Compound, Space group, System, Functional, Result
orthorhombic MgRu2P, "Cmcm, #63", without spin polarization, r²SCAN, heat of formation -0.5 eV atom⁻¹
tetragonal Zn4BeS5, "I-4m2, #119", -, r²SCAN, heat of formation -1.0 eV atom⁻¹
monoclinic Fe8Al2Ge, "C2/m, #12", -, r²SCAN, compression modulus 147 GPa
rhombohedral CdAlSbSe, "R3m, #160", (11-20) surface plane, r2SCAN+rVV10, surface energy per unit area 0.6 J m-2
L12 Zr3In, -, -, r²SCAN, energy width of the hyperbolic regime 0.00 eV; chroma 3; CIE 1976 lightness (L*) 80; CIELAB a* -2; CIE b* 2; minimum plasma energy over polarizations 3.78 eV
layered hexagonal MgMoN2, -, -, G0W0 with spin-orbit coupling, theoretical electronic band gap 1.3 eV
hexagonal Re3Co, "P63/mmc, #194", -, r²SCAN, compression modulus 354 GPa
monoclinic MgZn2Se3, "Cc, #9", -, HSE06, "theoretical smallest direct band-gap energy Eg,dir 2.73 eV; density 4.48 g/cm3; ΔE vs. competing phases 11 meV/atom"